First-principles data

Compound	Symmetry	System	Theory	Result
LiZn$_{2}$GaSe$_{4}$	I$\bar{4}$2m, tetragonal	substitutional Al on the Ga site, 1 out of 4	PBE0	calculated widest gap in the density of states around E$_{F}$ 3.423 eV; calculated HOMO-LUMO gap 3.423 eV
YbPtGe	Pnma, orthorhombic	(001) surface plane, 3.7 Å thick	HSE06	WF 2.92 eV
V$_{12}$AuGa$_{3}$	Pmmm, orthorhombic	neutral vacancy on the Ga sublattice (site 2 of 2), 32 atoms per supercell, pure elements as reference	PET-OMat-S (machine-learned potential)	ΔE$_{f}$ 3.39 eV
ZnIn$_{2}$GeN$_{4}$	Fmm2, orthorhombic	-	GGA-PBEsol	volume 13.3 Å^3/atom
Au$_{5}$Ag	P$\bar{6}$2m, hexagonal	-	GGA-PBEsol	formation energy per atom -0.02 eV per atom
CdHgZn2Se4	P1	neutral Se vacancy (next to 1 Hg and 3 Zn), 32-atom cell	GGA-PBEsol	calculated widest gap in the density of states around E$_{F}$ 0.755 eV; calculated HOMO-LUMO gap 0.755 eV
BaNbAs	P4/nmm	neutral Ba interstitial, 48-atom cell	r2SCAN+SOC	density of states within about 0.4 eV of the Fermi energy 0.469 states/eV per atom
Sr$_{2}$Zn$_{3}$O$_{5}$	Immm, orthorhombic	(010) surface plane, 6.3 Å thick	HSE12s	calculated band gap E$_{g}$ 2.88 eV
V$_{3}$CoNi$_{2}$	P4/mmm, tetragonal	(101) surface plane, 9.8 Å thick	r²SCAN	surface formation energy 3.19 J m⁻²
Cr$_{3}$GeC	Cmcm, orthorhombic	neutral C on the Ge site, 30 atoms per supercell, pure elements as reference	PET-OMat-S (machine-learned potential)	ΔE$_{f}$ 2.13 eV
CoAsS	Pmn2$_{1}$, orthorhombic	-	r²SCAN	lattice parameter a 3.467 Å; cell length b 4.584 Å; unit-cell parameter c 5.547 Å
Mg$_{3}$Y$_{3}$PdCu$_{2}$	P$\bar{6}$2m, hexagonal	(10$\bar{1}$0) surface plane, 19.2 Å thick	r²SCAN	surface formation energy 1.24 J m⁻²